DFT results

Compound, Case, Theory, Remark, "Energy of reactive adsorption from the gas phase, negative for exothermic adsorption [eV]"
MoO2Cl2 adsorbed on fluorinated rutile GeO2(110) with 5.6 terminal and 5.6 bridging F per nm², "coverage 0.93 per nm², reacted: MoO2FCl2 (with F from the surface, on Ge)", r2SCAN+rVV10, not checked against measurements; depends on the slab's thickness; other products may be lower, -0.67
W(CO)6 on clean Pd(111), "coverage 0.95 per nm², reacted: split into WC5O5 (on Pd) and CO (on Pd), 1 W-C bond opened", rev-vdW-DF2, the same calculation in r2SCAN+rVV10 missed its lab check; other products may be lower, -3.55